## RaSnO3 (space group No. 194)
r²SCAN+rVV10 results
volume: 14.9 Å³/atom

## Y5CSe4 (space group No. 87), (0 0 1) surface plane
DFT-r2SCAN results
remark: on (001), N next to Y, H to C
r²SCAN co-adsorption energy of adjacent NH3 fragments: -1.05 eV

## Cd2RuCl6 (space group No. 148), (0001) surface plane
r²SCAN+rVV10 results
surface energy: 0.12 J/m2

## Ba16Ag15Sb15PH (space group Amm2)
HSEsol results
computed energy gap: 0.46 eV

## TiNb3S6 (space group No. 51)
r²SCAN+rVV10 results
remark: the magnetic order is undecided
largest atom-resolved magnetic moment: 0.81 μ_B
magnetic polarization J: 0.07 T
absolute DOS spin polarization at E_F: 79 %

## Zr6SiBr8Cl4 (space group No. 2)
DFT-r2SCAN results
B_0: 24 GPa

## spinel CdIn2S4
r²SCAN+rVV10 results
mass density: 4.86 g cm⁻³
E_compound − E_competing phases: -43 meV/atom
E_coh: 3.52 eV atom⁻¹
observed: density 4.93 g/cm³ (spinel)

## Y16Zr21N40 (space group No. 166)
DFT-PBEsol results
mass density: 6.39 g cm⁻³
E_compound − E_competing phases: 38 meV/atom
density of states at the Fermi level: 0.16 per eV per atom